Calculated properties

formula; space group; functional; result
TiV5Ir2; P-4m2, #115; r²SCAN; "number of 3d electrons per titanium atom in filled states 3.0; Ti 3d-band center vs. E_F (occupied states) -1.89 eV; number of 3d electrons per vanadium atom in filled states 3.9; V 3d-band center vs. E_F (occupied states) -1.77 eV; number of 5d electrons per iridium atom in filled states 7.8; Ir 5d-band center vs. E_F (occupied states) -3.81 eV"
K2CeSc2Se6; C2/m; r²SCAN+rVV10; "energy above the convex hull 33 meV/atom; atomization energy per atom 4.67 eV atom⁻¹; density 4.07 g/cm³"
Sr2Ag4AlSn3; P-4m2; r²SCAN; "wavelength of the reflectance dip 490 nm; reflectance at the dip 39 %"
ZrTaAl4; F-43m, #216; r²SCAN; "V_zz(Zr) 0.00 ×10²¹ V/m²; V_zz(Ta) 0.00 ×10²¹ V/m²; V_zz(Al) 0.28 ×10²¹ V/m²; η_Q(Al) 0.00; magnitude of C_Q(Al) 0.977 MHz; maximum aluminum nuclear quadrupole resonance (NQR) frequency 0.293 MHz"